DFT results

| Formula | Case | Functional | Remark | Result |
|---|---|---|---|---|
| AlN:In (P63mc, [In] = 1.3×10²¹ cm⁻³, 2.78% of Al sites) | periodic array of neutral dopants, at the undoped r2SCAN lattice, no spin-orbit coupling | TASK on r2SCAN geometries | not checked against measurements | dopant-induced shift of the lowest CBM sublevel -0.325 eV; unfolding weight of the lowest-energy CBM sublevel 87 %; shift of the second-lowest split CBM level upon doping 0.928 eV; spectral weight of the second-lowest CBM-derived level 12 % |
| Tc-doped 2H-MoSe2 (P63/mmc) with 4.17% of Mo sites substituted (6.7×10²⁰ cm⁻³) | bulk layered crystal, periodic array of neutral dopants, at the undoped r2SCAN+rVV10 lattice, site symmetry mm2, no spin-orbit coupling | r2SCAN on r2SCAN+rVV10 geometries | not checked against measurements; another form is close in energy, and other methods may prefer it | doping-induced energy shift of the lowest sublevel of the split minority-spin conduction band minimum -0.071 eV; minority-spin spectral weight of the lowest CBM sublevel 56 %; doping-induced shift of the second-lowest level of the split conduction band edge (minority spin) 0.027 eV; spectral weight of the second-lowest-energy component of the split conduction band minimum in the minority-spin channel 30 %; doping shift of the third-lowest level of the split conduction-band edge in the minority-spin channel 0.147 eV; percentage spectral weight of the third-lowest split CBM level, minority-spin channel 8 % |
| 2H-WSe2:Re (P63/mmc, 12.5% W-site substitution, [Re] = 2.0×10²¹ cm⁻³) | bulk layered crystal, periodic array of neutral dopants, at the undoped r2SCAN+rVV10 lattice, site symmetry mm2, no spin-orbit coupling | r2SCAN on r2SCAN+rVV10 geometries | not checked against measurements; another form is close in energy, and other methods may prefer it; its carriers are neither clearly free nor bound; the conduction band edge is ill-defined | dopant-induced shift of the lowest CBM sublevel -0.690 eV; unfolding weight of the lowest-energy CBM sublevel 29 %; shift of the second-lowest split CBM level upon doping -0.041 eV; spectral weight of the second-lowest CBM-derived level 18 %; dopant-induced energy shift of the third-lowest level arising from conduction-band-edge splitting 0.228 eV; spectral weight of the third-lowest level of the split bottom of the conduction band 43 % |
| crystalline germanium (Fd-3m) with 3.4×10²⁰ cm⁻³ of titanium impurities occupying 0.781% of the lattice sites | periodic array of neutral dopants, at the undoped r2SCAN lattice, no spin-orbit coupling, conduction band edge taken at L | HSE06 on r2SCAN geometries | not checked against measurements | dopant-induced shift of the lowest CBM sublevel 0.015 eV; unfolding weight of the lowest-energy CBM sublevel 73 %; shift of the second-lowest split CBM level upon doping 0.130 eV; spectral weight of the second-lowest CBM-derived level 16 % |
| ZnO:Tl (P63mc, [Tl] = 2.6×10²¹ cm⁻³, 6.25% of Zn sites) | periodic array of neutral dopants, at the undoped r2SCAN lattice, no spin-orbit coupling | HSE06 on r2SCAN geometries | not checked against measurements; its carriers are neither clearly free nor bound; the conduction band edge is ill-defined | doping-induced shift of the lowest majority-spin CBM sublevel -1.299 eV; percentage spectral weight in the lowest-lying majority-spin level of the split conduction band bottom 70 %; doping-induced shift of the second-lowest sublevel of the split conduction band edge (majority spin) 1.372 eV; w2 of the split conduction band minimum (majority spin) 27 % |
| InSb (F-43m) with N on 1.56% of the Sb sites (2.3×10²⁰ cm⁻³) | periodic array of neutral dopants, at the undoped r2SCAN+rVV10 lattice, no spin-orbit coupling | r2SCAN | not checked against measurements; the doped cell's gap is inverted; the doped cell is a semimetal | dopant-induced shift of the lowest CBM sublevel -0.395 eV; unfolding weight of the lowest-energy CBM sublevel 58 %; shift of the second-lowest split CBM level upon doping 0.374 eV; spectral weight of the second-lowest CBM-derived level 37 % |
| 4H-SiC (P63mc) with Bi on 0.781% of the C sites (3.8×10²⁰ cm⁻³) | periodic array of neutral dopants, site beside 4 Si (hexagonal), at the undoped r2SCAN lattice, site symmetry 3m, no spin-orbit coupling | TASK on r2SCAN geometries | not checked against measurements; another form is close in energy, and other methods may prefer it; its carriers are neither clearly free nor bound; the conduction band edge is ill-defined | doping-induced shift of the lowest majority-spin CBM sublevel -0.477 eV; percentage spectral weight in the lowest-lying majority-spin level of the split conduction band bottom 16 %; doping-induced shift of the second-lowest sublevel of the split conduction band edge (majority spin) -0.032 eV; w2 of the split conduction band minimum (majority spin) 12 %; shift upon doping of the third-lowest split CB-edge level, spin-majority 0.009 eV; spectral weight of the third-lowest CBM-derived level (majority spin) 65 % |
| Tc-doped 2H-WSe2 (P63/mmc) with 4.17% of W sites substituted (6.7×10²⁰ cm⁻³) | bulk layered crystal, periodic array of neutral dopants, at the undoped r2SCAN+rVV10 lattice, site symmetry mm2, no spin-orbit coupling | r2SCAN on r2SCAN+rVV10 geometries | not checked against measurements; another form is close in energy, and other methods may prefer it | doping-induced shift of the lowest majority-spin CBM sublevel -0.589 eV; percentage spectral weight in the lowest-lying majority-spin level of the split conduction band bottom 10 %; doping-induced shift of the second-lowest sublevel of the split conduction band edge (majority spin) -0.051 eV; w2 of the split conduction band minimum (majority spin) 11 %; shift upon doping of the third-lowest split CB-edge level, spin-majority -0.006 eV; spectral weight of the third-lowest CBM-derived level (majority spin) 36 % |
| GaAs (F-43m) with B replacing 3.12% of the Ga atoms (6.9×10²⁰ cm⁻³) | periodic array of neutral dopants, at the undoped r2SCAN lattice, no spin-orbit coupling | r2SCAN | not checked against measurements | dopant-induced shift of the lowest CBM sublevel -0.108 eV; unfolding weight of the lowest-energy CBM sublevel 89 %; shift of the second-lowest split CBM level upon doping 0.320 eV; spectral weight of the second-lowest CBM-derived level 10 % |
| 4H-SiC (P63mc) with Ti on 6.25% of the C sites (3.0×10²¹ cm⁻³) | periodic array of neutral dopants, site beside 4 Si (quasi-cubic), at the undoped r2SCAN lattice, site symmetry m, no spin-orbit coupling | LAK on r2SCAN geometries | not checked against measurements; the structure may be peculiar to so small a cell; the conduction band edge is ill-defined | dopant-induced shift of the lowest CBM sublevel -1.376 eV; unfolding weight of the lowest-energy CBM sublevel 10 %; shift of the second-lowest split CBM level upon doping -0.245 eV; spectral weight of the second-lowest CBM-derived level 20 %; dopant-induced energy shift of the third-lowest level arising from conduction-band-edge splitting -0.100 eV; spectral weight of the third-lowest level of the split bottom of the conduction band 17 % |